Simulation summary

cubic calcium metatantalate (Pm-3, cubic), (201) surface plane by r2SCAN → surface energy γ 1.39 J m⁻²
trigonal K7AgCrV8Te7O48 (P3, trigonal) by r2SCAN → V/N 14.5 Å^3/atom
trigonal Ti2TaAu2B4 (P-3m1, trigonal), (0001) surface plane by r2SCAN → adsorption energy of intact H2O (r²SCAN) -0.27 eV
tetragonal Rh2TiSn (I4/mmm, tetragonal) by PBEsol → computed energy gap 0.00 eV
trigonal AlSi2Te (P-3m1, trigonal) by r2SCAN+D4 → G 25 GPa, Young's modulus 62 GPa
Sc2OsGa (Fm-3m), (311) surface by r2SCAN → E_vac − EF 3.61 eV
Nb5IrB4 (Pmmn) by r2SCAN → formation energy -0.73 eV/atom
tetragonal LiIn2GaSb2Te2 (P-4m2, tetragonal), (001) surface plane by r2SCAN+rVV10 (remark: may be polar) → surface energy γ 0.65 J m⁻²